{"compound": "4H-SiC", "space_group": "P6₃mc", "system": "Feᵢ center, 4H polytype, charge +1, spin 3/2, about C3v symmetry, nucleus: Fe with 6 C at 2.08 to 2.37 Å and 6 Si at 2.15 to 2.48 Å, part of the defect and with the most spin", "method": "hybrid DFT (HSE06)", "remark": "transition-metal guests' couplings missed their lab check; the orbital term is left out, and may be large", "principal ⁵⁷Fe hyperfine value (smallest in size) [MHz]": -9.17, "principal ⁵⁷Fe hyperfine value (middle in size) [MHz]": -19.0, "principal ⁵⁷Fe hyperfine value (largest in size) [MHz]": -19.0, "core-polarization part of the isotropic ⁵⁷Fe hyperfine coupling [MHz]": -27.3}
{"compound": "clean molybdenum (110) surface", "system": "reaction SiH2(NEt2)2 → C8H21N2Si* + H* (by C-H scission; SiH2(NEt2)2 = bis(diethylamino)silane) at a full inhibitor layer of (dimethylamino)trimethylsilane (bound by SiMe3(NMe2) → SiC5H14N* + ½ H2; 2.0 per nm²), 1.54 nm² supercell, gas pressure 10 Pa", "method": "transition-state theory on rev-vdW-DF2//r²SCAN+rVV10", "remark": "not checked against measurements; assumes that the H is carried off; the inhibitors move aside, over an unknown barrier; with estimated vibrations", "log10 of the net rate per site in s⁻¹, ignoring competing reactions (150 °C)": -9.1, "log10 of the net rate per site in s⁻¹, ignoring competing reactions (250 °C)": -8.0, "log10 of the net rate per site in s⁻¹, ignoring competing reactions (350 °C)": -7.2}